Calculated properties

[rVV10] AsO (space group No. 2): volumetric mass density = 4.735 g/cm³, mean distance to the closest neighbouring atom = 1.901 Å, average distance d_avg from O to the 2 nearest atoms = 1.901 Å
[DFT-HSE06] CaScCu2Pb2 (space group P-3m1), +1.5% biaxial strain in the (0001) plane (remark: without LO-TO splitting): highest phonon wavenumber at q = 0 (without LO–TO splitting) = 213 1/cm
[DFT (LDA)] Hf2SnSSe5 (space group P3m1): enthalpy of formation = -1.10 eV atom⁻¹
[DFT-PBEsol] Al5AsSb4 (space group No. 160), +3% uniaxial strain along [1-100]: calculated min. direct gap = 0.232 eV
[DFT (LDA)] Zr8Sn3Ge (space group P422): calculated energy gap = 0.00 eV
[PET-OMAD-S (machine-learned potential)] WAlS4 (space group Cmmm): maximum zone-centre phonon frequency ω_max of the modelled cell = 468.9 1/cm
[optB88-vdW] Hf2ScMn3Ge3 (space group No. 38): near-Fermi-level density of states (DOS, window half-width ≈ 0.4 eV) = 0.759 states/eV per atom, spin polarization near the Fermi level = -9.53 %, maximum local spin moment = 2.641 Bohr magnetons
[PBEsol+DMFT] MoSiC2 (space group No. 156): long-time d-shell moment in the paramagnet (maximum over sites) = 0.176 Bohr magnetons, largest unscreened (instantaneous) d-shell local moment = 1.742 Bohr magnetons, quasiparticle mass enhancement = 1.124